First-principles data

compound & symmetry & case & theory & remark & result \\
\hline
trigonal In3NPAs & P3m1 & - & GGA-PBEsol & - & DOS near E_F (about ±0.2 eV) 0.123 states/eV per atom \\
HfZr2CN2 & Immm & (010) surface, 9.2 Å film & r²SCAN & - & DOS near E_F (about ±0.2 eV) 0.229 states/eV per atom \\
hexagonal TaN (tantalum mononitride) & P6_3/mmc & (10-10)-oriented surface, 7.7-Å-thick slab & r2SCAN+SOC & - & DOS near E_F (about ±0.2 eV) 0.383 states/eV per atom \\
LaPd2Sb2 & P4/nmm & - & r²SCAN & - & DOS near E_F (about ±0.2 eV) 0.370 states/eV per atom \\
tetragonal TiMoC(100) & I-4m2 & 8.5-Å-thick slab & GGA-PBE & - & DOS near E_F (about ±0.2 eV) 0.814 states/eV per atom \\
Cu (copper) & - & (111) slab, t ≈ 8 Å, outermost Cu atoms replaced with Al & DFT-LDA & - & DOS near E_F (about ±0.2 eV) 0.314 states/eV per atom \\
Heusler FeCo2Ge & Fm-3m & - & GGA-PBE & doubtful & DOS near E_F (about ±0.2 eV) 0.806 states/eV per atom; spin polarization P close to the Fermi level -53.66 % \\
rock salt titanium mononitride(001) & Fm-3m & 6.3-Å-thick slab & GGA-PBEsol & - & DOS near E_F (about ±0.2 eV) 0.386 states/eV per atom \\
NbMoB4 & P6/mmm & - & GGA-PBEsol & - & DOS near E_F (about ±0.2 eV) 0.399 states/eV per atom; modulus of rigidity (Hill average) 193.5 GPa; VRH-averaged elastic modulus E 481.1 GPa; c11 610.4 GPa; c12 144.1 GPa; c13 213.2 GPa \\
Ru2Al3 & - & (001) slab, thickness: approx. 7 Å & GGA-PBE & doubtful & DOS near E_F (about ±0.2 eV) 0.198 states/eV per atom \\
orthorhombic ordered W0.5Mo0.5Si2(100) & Cmmm & 4.6-Å-thick slab & r²SCAN & - & DOS near E_F (about ±0.2 eV) 0.618 states/eV per atom \\
hexagonal Ba2PtAuAs2(11-20) & P-6m2 & 8.8-Å-thick slab & GGA-PBEsol & - & DOS near E_F (about ±0.2 eV) 0.589 states/eV per atom \\
Te (tellurium) & - & (0001) slab, t ≈ 12 Å, outermost Te atoms replaced with Se & r2SCAN+D3(BJ) & doubtful & DOS near E_F (about ±0.2 eV) 0.070 states/eV per atom \\
orthorhombic PdNiSi2(100) & Pmn2_1 & 6.8-Å-thick slab & r²SCAN & - & DOS near E_F (about ±0.2 eV) 0.380 states/eV per atom \\
AgInCuSn & Pmn21 & (100) surface, 4.1 Å film & r2SCAN+rVV10 & doubtful & DOS near E_F (about ±0.2 eV) 0.412 states/eV per atom \\
TiS & P-6m2 & - & WC & doubtful & DOS near E_F (about ±0.2 eV) 0.191 states/eV per atom \\
CaF2-type cobalt disilicide(111) & - & 9.3-Å-thick slab & GGA-PBE & - & DOS near E_F (about ±0.2 eV) 0.689 states/eV per atom \\
TiSi (titanium monosilicide) & - & (001) slab, t ≈ 10 Å, outermost Si atoms replaced with Sn & GGA-PBE & - & DOS near E_F (about ±0.2 eV) 0.580 states/eV per atom; spin polarization P close to the Fermi level -7.07 %; largest local magnetic moment (spin contribution) 0.469 Bohr magnetons \\
C11b tungsten silicide(001) & - & 11.8-Å-thick slab & DFT-LDA & - & DOS near E_F (about ±0.2 eV) 0.532 states/eV per atom \\
orthorhombic NiIrSi2(100) & Pmn2_1 & 5.2-Å-thick slab & GGA-PBEsol & - & DOS near E_F (about ±0.2 eV) 0.438 states/eV per atom \\
ThSb2 & P4/nmm & (100) surface, 6.5 Å film & rev-vdW-DF2 & - & DOS near E_F (about ±0.2 eV) 0.868 states/eV per atom \\
Fe2CoNi & P4/mmm & (110) surface, 8.2 Å film & GGA-PBE & - & DOS near E_F (about ±0.2 eV) 0.798 states/eV per atom; spin polarization P close to the Fermi level -65.38 %; largest local magnetic moment (spin contribution) 2.929 Bohr magnetons \\
A-type europium sesquioxide(0001) & - & 6.0-Å-thick slab & GGA-PBE & - & DOS near E_F (about ±0.2 eV) 1.524 states/eV per atom; spin polarization P close to the Fermi level 100 %; largest local magnetic moment (spin contribution) 6.090 Bohr magnetons \\
orthorhombic ordered NbS1.5Te0.5 & Pmn2_1 & two-dimensional (2D) nanosheet, 2L & r²SCAN & - & DOS near E_F (about ±0.2 eV) 0.699 states/eV per atom \\
tetragonal Ru2IrCo(100) & I4/mmm & 7.4-Å-thick slab & DFT-LDA & - & DOS near E_F (about ±0.2 eV) 1.557 states/eV per atom \\
B20 PdAl & - & - & RPBE & - & DOS near E_F (about ±0.2 eV) 0.263 states/eV per atom \\
MgLu2Ga & Fm-3m & - & SCAN & - & DOS near E_F (about ±0.2 eV) 0.585 states/eV per atom; mean carrier speed at the Fermi energy 4.092 10⁵ m/s \\
ω-Zr & P6/mmm & (0001) surface, 5.2 Å film & AM05 & - & DOS near E_F (about ±0.2 eV) 1.665 states/eV per atom \\
cubic MoC (molybdenum monocarbide) & F-43m & (110)-oriented surface, 11.5-Å-thick slab & GGA-PBEsol & - & DOS near E_F (about ±0.2 eV) 0.544 states/eV per atom \\
trigonal AuCuSb2(10-10) & P-3m1 & 11.1-Å-thick slab & PBEsol+D3 & doubtful & DOS near E_F (about ±0.2 eV) 0.311 states/eV per atom \\
Zr3Al & - & (111) slab, t ≈ 8 Å, outermost Al atoms replaced with Tl & PBE+rVV10L & - & DOS near E_F (about ±0.2 eV) 1.698 states/eV per atom \\
hexagonal ordered Sn0.25Si0.25Ge0.5 & P6_3mc & - & GGA-PBEsol & doubtful & DOS near E_F (about ±0.2 eV) 0.045 states/eV per atom \\